Calculated properties

r²SCAN+rVV10//rev-vdW-DF2 predicts that the reaction SiF2* → SiF* + F* on Ir(100) (remark: not checked against measurements) has an energy change of the surface reaction, each species adsorbed on its own of 0.14 eV.
rev-vdW-DF2//r²SCAN+rVV10 predicts that the reaction MoO2Cl* → MoO2* + Cl* (further dissociation; following MoO2Cl2 → MoO2Cl* + Cl*; the grafted Mo is bonded to one Si of the surface) on bare Si(100), with buckled dimers (p(2×2)) (1.18 nm² surface cell) (remark: not checked against measurements; its electronic state is in doubt) has a reaction energy to the product, at the best site found of 0.35 eV.